Calculated properties

Task: estimate the r²SCAN+rVV10//rev-vdW-DF2 result for splitting of chemisorbed SiCl<sub>3</sub> into adsorbed SiCl<sub>2</sub> and a chlorine adatom on Si-terminated NiSi<sub>2</sub>(111) (remark: the same calculation in rev-vdW-DF2 missed its lab check).
Answer: activation barrier relative to the adsorbed reactant 1.01 eV

Q: What does PBEsol on r²SCAN+rVV10 geometries give for an isolated slab with 6 metal-atom layers built from bulk P42/nmc Hf<sub>0.5</sub>Zr<sub>0.5</sub>O<sub>2</sub> in the (001) orientation (Miller indices referred to a 3.6 × 3.6 × 5.2 Å cell, alternating Hf and Zr planes, 2 O replaced by NH per 26 Å² cell on each surface) (remark: not checked against measurements)?
A: The E<sub>rel</sub> of the parent crystal (reference: bulk monoclinic P21/c) is 106.7 meV per cation.

Task: estimate the r²SCAN with semicore states result for an O atom (bonded to 2 In, 1 Ga and 1 Zn at 1.84 to 2.30 Å) in InGaZnO<sub>4</sub> (amorphous) (non-defective cell, melt-quench realization 2) (remark: such values missed their lab check; a learned potential made the glass; the sign means little, as η is near 1).
Answer: C_Q(¹⁷O) -3.05 MHz

Q: What does scalar-relativistic MP2 give for a two-atom system of uncharged Ni and Cs in free space (pair energy minus the sum of the isolated-atom energies, lowest state found) (remark: not checked against measurements; less sure, as one determinant describes the pair poorly)?
A: The interaction energy at a separation of 0.5 Å is 2221.2 eV, the interaction energy at a separation of 2 Å is 1.422 eV and the interaction energy at a separation of 2.2 Å is -0.023 eV.

Task: estimate the PBEsol (partly with r²SCAN force constants) + T-matrix and Boltzmann transport result for Ti<sub>B</sub> in cubic BAs (neutral charge state, 1 unpaired electron, off-site Ti, resembling a vacancy–interstitial pair) (remark: the same calculation in r2SCAN missed its lab check; leaves out scattering by the defect's spin or reorientation; rough, as its electronic state depends on the k-points; sensitive to a small gap between the defect's levels).
Answer: lattice thermal conductivity at 300 K for a defect concentration of 1 × 10¹⁷ cm⁻³ 1200 W m⁻¹ K⁻¹, lattice thermal conductivity κ<sub>L</sub> (300 K, 1e18 defects/cm³) 864 W m⁻¹ K⁻¹, κ<sub>lat</sub>(300 K) at a defect concentration of 1×10¹⁹ cm⁻³ 282 W m⁻¹ K⁻¹ and lattice thermal conductivity (LTC) with 1 × 10^20 defects/cm^3 at T = 300 K 77.1 W m⁻¹ K⁻¹

Q: What does HSE06 on r²SCAN geometries give for an O atom (bonded to 2 Ga and 1 Zn; 3.05 Å from the defect) at an O vacancy (charge +2; the missing O was bonded to 1 In and 2 Ga; nearest metals Ga at 2.2 Å, In at 2.3 Å, Ga at 2.4 Å, Ga at 3.4 Å and Zn at 3.5 Å) in a-In–Ga–Zn–O with cation ratio In:Ga:Zn = 2:3:1 (remark: such values missed their lab check; a learned potential made the glass)?
A: The C_Q(¹⁷O) is 5.60 MHz.

Q: What does PBE0-D3(BJ)//ωB97X-D3(BJ) give for dissociative ionization of gas-phase TaO<sub>2</sub>Cl by electron impact to give TaOCl⁺ + O + 2e⁻ (remark: not checked against measurements)?
A: The thermochemical threshold E<sub>th</sub>(0 K) is 14.71 eV.

Task: estimate the scalar-relativistic ωB97M-V result for an isolated pair of neutral Y and Tc atoms (lowest electronic state found, relative to the separate atoms) (remark: not checked against measurements).
Answer: interaction energy at a separation of 0.7 Å 821.7 eV, interaction energy at a separation of 0.8 Å 504.0 eV, interaction energy at a separation of 0.9 Å 306.3 eV, interaction energy at a separation of 1 Å 184.9 eV, interaction energy at a separation of 1.1 Å 111.9 eV and interaction energy at a separation of 1.2 Å 67.57 eV